r2SCAN meta-GGA gives the recoil ejection of O from the surface of monolayer of MoS2, then modified (S replaced by 2 O: 2.9 per nm²) (kick along the outward normal to the O atom, which has 1 O-Mo bond to the surface and is outermost, 1.40 nm² cell at 0 K) an oxygen–molybdenum bond length to the surface before the kick of 1.69 Å, a Bader charge on the kicked O atom before the kick of -0.64 e and an average QTAIM charge of the Mo atoms directly bonded to it before the impulse of 2.11 e.